We ran r2SCAN on CaAlSiO₄F in C2/c and found that its electrons per atom (filled shells, F 2p) is 5.7 and its band centre from the valence band top (filled shells, F 2p) is -5.25 eV. When Ba(NO3)Cl in Pnma is calculated with r2SCAN, the electrons per atom (filled shells, O 2p) is 4.5 and the band centre from the valence band top (filled shells, O 2p) is -3.18 eV. We ran r2SCAN on NiPdAl₂ in P4/mmm and found that its electrons per atom (filled shells, Ni 3d) is 9.0, its band centre from the Fermi level (filled shells, Ni 3d) is -2.34 eV, its electrons per atom (filled shells, Pd 4d) is 9.4, its band centre from the Fermi level (filled shells, Pd 4d) is -4.18 eV, its electrons per atom (filled shells, Al 3p) is 2.3 and its band centre from the Fermi level (filled shells, Al 3p) is -4.48 eV. When Y₂ZnGe in P2₁/m is calculated with r2SCAN, the electrons per atom (filled shells, Y 4d) is 2.1, the band centre from the Fermi level (filled shells, Y 4d) is -1.60 eV, the electrons per atom (filled shells, Zn 3d) is 9.9, the band centre from the Fermi level (filled shells, Zn 3d) is -7.12 eV, the electrons per atom (filled shells, Ge 4s) is 1.4 and the band centre from the Fermi level (filled shells, Ge 4s) is -8.51 eV.